Compound & System & Method & Remark & Result \\
\hline
the first transition state in the aqueous cleavage of the Si-C bond of Si(OH)3-CH3 (a cluster model of a low-k organosilicate) by H3PO4 & 3 further explicit waters, etchant at 1 mol/L, dissociative path; at this point: Si-C breaks and 2 H transfers & ωB97M-V/SMD//B3LYP-D4 & - & Wiberg bond index of the Si–C bond to the leaving group 0.44; IAO atomic charge at the Si centre 1.92 e; intrinsic atomic orbital (IAO) charge of the departing carbon -0.92 e \\
monolayer H-MoTe2 on a polar monolayer of CuInP2S6 & √3×√3 on 1×1 cells, rotated by 30°, the polar layer strained to fit, as the polar layer's dipole switches from away from H-MoTe2 to toward it & HSE06-D3(BJ) on r2SCAN+rVV10 geometries & not checked against measurements & change in the electrostatic potential step ΔV (vacuum above minus vacuum below) 1.104 V \\